Computed values

Crystal & Space group & Case & measured & Theory & Result \\
\hline
ZnCo$_2$Se$_4$ & C2/m & - & - & r2SCAN & energy of formation -0.33 eV per atom \\
LaNiSi & P4/nmm & - & LaNiSi (I41md): band gap = 0 eV (a metal, no gap) & r²SCAN+rVV10 & calculated band gap 0.00 eV \\
ordered Fe$_3$Ga$_{0.5}$Al$_{0.5}$ & P4/mmm & - & - & r2SCAN & volume 12.1 Å³ per atom \\
Rb$_2$NiPdF$_6$ & P6$_3$/mmc & - & - & r²SCAN linear response, Monte Carlo & Néel temperature by linear response 429 K \\
NaCu2VSe4 & Cc & - & - & r²SCAN+rVV10 & volume 23.6 Å³ per atom \\
NeCoF$_3$ & Cmmm & - & - & r²SCAN+U & calculated least direct gap 2.01 eV \\
CsBaLa$_3$Sb$_2$Se$_3$ & R3m & - & - & HSE06 & calculated least direct gap 1.37 eV; density 5.34 g/cm³; energy above competing phases 43 meV/atom \\
K2Ba2Pt3 & I213 & - & - & r2SCAN & volume 30.6 Å³ per atom \\
Co3Ni2Rh & P-62m & double counting: fixed, kelvin: 600 & - & PBEsol+DMFT at 600 K with a fixed double counting, paramagnetic & paramagnet's gap by DMFT 0.0 eV; mass enhancement by DMFT 2.2; electronic heat capacity coefficient γ by DMFT, per formula unit 114.5 mJ/(mol K²); paramagnet's largest lasting local moment along one axis by DMFT 1.0 μB; largest instantaneous local moment along one axis by DMFT 1.69 μB \\
Lu$_2$WO$_6$ & P4$_2$/mnm & - & - & PBE & density 8.76 g/cm³; energy above competing phases 50 meV/atom; cohesive energy 6.89 eV/atom \\
NbNCl$_2$ & P2$_1$/m & - & - & r²SCAN+rVV10 & volume 23.9 Å³ per atom \\
Sr$_2$FeF$_6$ & Cmce & - & - & PBE & energy of formation -3.23 eV per atom \\